Simulation summary

Hf2ZrMoN4 (P3m1), at 5 GPa; RPBE; density of states within about 0.2 eV of the Fermi level: 0.389 states/eV per atom
NbW (I4_1/amd), -2% biaxial strain in the (110) plane; SevenNet-l3i5 (machine-learned potential); energy relative to the unstrained cell: 11.91 meV/atom; mean in-plane stress, positive in tension: -5.860 GPa
ordered Sn1.5Ge1.5N4 (P-6), -2% biaxial strain in the (0001) plane; DFT (PBEsol); strain normal to the (0001) plane: 0.545 %
PdNiSi2 (Pmn21), +1% biaxial strain in the (100) plane; DFT (PBE); longest distance from Si to its first shell of neighbours: 2.715 Å; strain normal to the (100) plane: -1.428 %